Computed values

Ruddlesden–Popper Cs3Cd2Cl7; HSE06; theoretical min. direct gap: 4.40 eV
LiBS2 [I-42d]; r²SCAN; volumetric mass density: 2.30 g/cm3; cohesive energy: 4.34 eV/atom
HfZrO4 [I-4m2, No. 119], window: 50 400; GGA-PBEsol; wavenumber of the most intense Raman band in the 50–400 cm⁻¹ region: 125 cm⁻¹; scattering efficiency S of the strongest band at Raman shifts from 50 to 400 cm⁻¹: 170.5 10⁻⁹ per cm and steradian; Raman efficiency summed over all non-longitudinal modes between 50 and 400 cm⁻¹: 407.9 10⁻⁹ per cm and steradian; area fraction of the most intense Raman band in the 50–400 cm⁻¹ range among all bands above 50 cm⁻¹ (excluding longitudinal modes): 18 %; highest zone-centre vibrational wavenumber excluding the longitudinal-optical (LO) shift: 629 cm⁻¹
β-Sn2P2O7 [P-1]; r²SCAN; formation energy: -2.1 eV/atom
CaPd2Ga2 [I4/mmm, No. 139]; GGA-PBE; formation energy: -0.7 eV/atom
BeNH [Pmn21]; r²SCAN+rVV10; V/N: 8 A^3/atom
ThAg2As2 [P-3m1]; HSE06; magnetization M: 0.0 μB per atom
Y(NH2)3 [P21/c]; r²SCAN+D3; V/N: 11 A^3/atom
TmRh4B4 [P4_2/nmc, No. 137]; r²SCAN, Reuss's bound at 300 K; bulk modulus (Reuss bound) at 300 K calculated with r²SCAN: 237.4 GPa
KCu2S2 [Pnnm, No. 58], wavelength: 633, thickness: 10; r²SCAN; colour coordinate a*: 33; CIELAB yellow-blue coordinate b*: 42; chroma C*: 53; solar absorptivity of a planar surface: 63 %; light transmittance τ_v of a layer of thickness 10 nm under daylight illumination: 94 %; spectral width of the hyperbolic region: 1.93 eV
LaAlSn2 [Cmcm, No. 63]; r²SCAN; theoretical bandgap: 0.0 eV
BeC4O4 [I-4, No. 82]; DD-r²SCANH; theoretical bandgap: 6.0 eV